DD-r²SCAN gives Re on Hf's site in monoclinic HfO2 in P21/c (net spin 0 μB at charge -3 and 1 μB at charge -4, in a metastable form at charge -3) (remark: one charge is never the lowest (negative U); a lower electronic state was found; such values missed their lab check) an energy released on relaxing charge state -3 from the equilibrium geometry of charge state -4 to its own of 1.03 eV, a mean number of phonons emitted (Huang–Rhys factor) on relaxing in charge state -3 from the charge -4 geometry of 27, a ħΩ (charge -3, -3/-4 configuration coordinate) of 31 meV, an energy released on relaxing charge state -4 from the equilibrium geometry of charge state -3 to its own of 1.06 eV, a mean number of phonons emitted (Huang–Rhys factor) on relaxing in charge state -4 from the charge -3 geometry of 28 and a ħΩ (charge -4, -3/-4 configuration coordinate) of 32 meV. DD-r²SCAN gives interstitial Nb in diamond cubic Si in Fd-3m (net spin 1 μB at charge 0 and 0 μB at charge -1) (remark: such values missed their lab check) an energy released on relaxing charge state 0 from the equilibrium geometry of charge state -1 to its own of 0.07 eV, a mean number of phonons emitted (Huang–Rhys factor) on relaxing in charge state 0 from the charge -1 geometry of 2.9, a ħΩ (charge 0, 0/-1 configuration coordinate) of 25 meV, an energy released on relaxing charge state -1 from the equilibrium geometry of charge state 0 to its own of 0.07 eV, a mean number of phonons emitted (Huang–Rhys factor) on relaxing in charge state -1 from the charge 0 geometry of 2.6 and a ħΩ (charge -1, 0/-1 configuration coordinate) of 27 meV. r²SCAN gives a Si interstitial (Si<sub>i</sub>) in beta-Si<sub>3</sub>N<sub>4</sub> (total magnetic moment 0 μB for q = +2 and 1 μB for q = +1) (remark: such values missed their lab check) an energy released on relaxing charge state +2 from the equilibrium geometry of charge state +1 to its own of 0.68 eV, a mean number of phonons emitted (Huang–Rhys factor) on relaxing in charge state +2 from the charge +1 geometry of 14, a ħΩ (charge +2, +2/+1 configuration coordinate) of 38 meV, an energy released on relaxing charge state +1 from the equilibrium geometry of charge state +2 to its own of 0.70 eV, a mean number of phonons emitted (Huang–Rhys factor) on relaxing in charge state +1 from the charge +2 geometry of 20 and a ħΩ (charge +1, +2/+1 configuration coordinate) of 26 meV. r²SCAN gives F replacing O (F<sub>O</sub>) in alpha-quartz SiO<sub>2</sub> (total magnetic moment 0 μB for q = +1 and 1 μB for q = 0) (remark: one charge is never the lowest (negative U); from an extrapolated curve; such values missed their lab check) an energy released on relaxing charge state 0 from the equilibrium geometry of charge state +1 to its own of 3.90 eV.